DFT results

Crystal	Space group	Functional	Heat of formation [eV per atom]
Ga3Sb2As	Cmc21	r2SCAN+rVV10	-0.24
KNbWO₆	Cc	DFT (r2SCAN)	-2.60
Nb₂VSnH	Ama2	DFT (r2SCAN)	-0.24
BaCu₂Sb₂	I4/mmm	DFT (r2SCAN)	-0.54
Tl₃BiAu₂Te₄	C2/m	r2SCAN+rVV10	-0.20
CsAs	P6₃/mmc	DFT (r2SCAN)	-0.53
Ba₂NiTiO₆	P3̄m1	r2SCAN+rVV10	-2.68
Ta₄RuP	P4/mcc	DFT-PBEsol	-0.38